With r²SCAN, we obtain for a neutral H interstitial defect in α-cristobalite germanium oxide (No. 92) (24-atom cell, O-rich) a defect formation energy of 1.79 eV. With HSE, we obtain for a neutral C monovacancy in MgK2C2O6 (No. 166) (33-atom cell) (remark: doubtful) a computed widest gap near the Fermi level of 2.450 eV. With GGA-PBEsol, we obtain for a Hf dopant on a Ca site in Mg3Ca (No. 194) (1 in 12) a density of states within about 0.4 eV of the Fermi level of 0.628 states/eV per atom. Calculations on a neutral Sc monovacancy (8-fold site) in Ga2ZnAgSc4 (No. 166) (32-atom cell) with r²SCAN yield a density of states within about 0.4 eV of the Fermi level of 0.649 states/eV per atom. Calculations on a neutral O interstitial defect in Pd3Se8 (No. 148) (44-atom cell, from the pure elements) with r2SCAN+rVV10 (remark: doubtful: it includes the strain energy of another functional's geometry) yield a defect formation energy of -0.21 eV. Calculations on the (101) surface of MoNb4Ge3 (No. 140) (6.8 Å film) with SevenNet-0 (machine-learned potential) yield a surface energy of 1.66 J/m2. With PBEsol+DMFT, we obtain for a Ge dopant on an Al site (8-fold site) in Al3Ir2Mn (No. 123) (1 in 12) a largest lasting moment of a d shell in the paramagnet of 2.540 μB and a largest instantaneous moment of a d shell of 2.929 μB. Calculations on NbFeNi2 (I4/mmm) with GGA-PBEsol (remark: without LO-TO splitting) yield a top optical phonon of 253 cm-1. With v2-sregTM, we obtain for a neutral Nb vacancy in NbMoS2Se2 (P-1) (24-atom cell) (remark: doubtful: the average over energy may be far from the value at the Fermi level itself, and can even change the other way) a density of states within about 0.4 eV of the Fermi level of 0.425 states/eV per atom. With HSE, we obtain for a Sb dopant on a Ge site in cubic inverse perovskite Ca3GeO (1 in 8) (remark: doubtful: it includes the strain energy of another functional's geometry) a substitution energy of -0.49 eV. Calculations on Al substituting for Zn (site 4 of 4) in Cd4Zn4Se7Te (Pm) (1 in 8) with DFT-LDA yield a computed widest gap near the Fermi level of 0.350 eV and a computed gap between filled and empty levels of 0.000 eV. With HISS, we obtain for Li substituting for Na in KNaRu2O6 (C2/c) (25% Li) (remark: not the ground state) a computed widest gap near the Fermi level of 3.296 eV, a computed gap between filled and empty levels of 3.296 eV, a net spin moment of the cell of 8 μB and a largest spin moment on one atom of 0.502 μB. With GFN1-xTB (tight binding), we obtain for In6GaN7 (R-3) a bulk modulus of 122 GPa. Calculations on Fe3Si (triiron silicide) (No. 225) with PBEsol+DMFT yield a largest lasting moment of a d shell in the paramagnet of 2.357 μB and a largest instantaneous moment of a d shell of 2.619 μB. With r2SCAN+SOC, we obtain for InTlF3 (No. 139) a volume of 18.6 Å³/atom. With HISS+SOC, we obtain for the (010) surface of AlGa5P4As2 (No. 8) (11.7 Å film) an ionization energy of 5.99 eV.